Simulation summary

Q: What does HISS give for a (100) thin film of Cu5Zn2Al (~7 Å thick ({110} of the parent tetragonal lattice)) (remark: doubtful)?
A: The DOS within ~0.2 eV of EF is 0.300 states/eV per atom.

Q: What does r²SCAN+SOC give for a Zr2Ta3Si4(010) slab (P21/c) (slab thickness = 3.4 Å)?
A: The DOS within ~0.2 eV of EF is 0.754 states/eV per atom.

Task: estimate the HSE06 hybrid DFT result for RuPt6Pd (P4/mmm).
Answer: DOS within ~0.4 eV of EF 0.983 states/eV per atom

Task: estimate the SG4 result for MgPt2In (P4/mmm).
Answer: DOS within ~0.4 eV of EF 0.279 states/eV per atom

Q: What does DFT (PBEsol) give for the (100) surface of NaNpCO5 (Pmn21) (7.3 Å film)?
A: The average distance from each atom to its closest neighbor is 1.596 Å, the film thickness (nucleus to nucleus) is 7.119 Å and the shortest interatomic distance d_min is 1.257 Å.

Task: estimate the r2SCAN meta-GGA result for Sc3Cu7Zn2 (R-3m).
Answer: DOS within ~0.4 eV of EF 0.619 states/eV per atom

Task: estimate the revM06 result for I substituting for Br (2-fold site) in Rb2NaScBr6 (I4/m) (1 in 30).
Answer: calculated largest gap near EF 6.284 eV and calculated energy of the lowest unoccupied state relative to the highest occupied state 6.284 eV

Task: estimate the DFT (PBEsol) result for BaSiTe3 (P-1).
Answer: formation energy from the elements -0.7 eV/atom

Q: What does r2SCAN meta-GGA give for a SrMg4(101) slab (I4/m) (slab thickness = 12.8 Å)?
A: The work function is 3.5 eV.

Task: estimate the MS-PBEl result for the point defect Rh_Mo in MoIr3 (P63/mmc) (substituted fraction x = 1/6).
Answer: energy of substitution 1.8 eV

Task: estimate the DFT (PBEsol) result for RbAgBr3 (I4/m).
Answer: a 7.490 Å and c lattice constant 10.68 Å

Q: What does r2SCAN meta-GGA give for PtAg2 (P2/m)?
A: The volume is 16 A^3/atom.